Simulation summary

DFT (r2SCAN) gives Re$_2$AgAl (No. 123) an a of 2.925 angstrom, a cell parameter along the c axis of 6.962 angstrom, a ρ$_{calc}$ of 14.14 g/cm³ and a nearest-neighbor distance averaged over all atoms of 2.645 angstrom.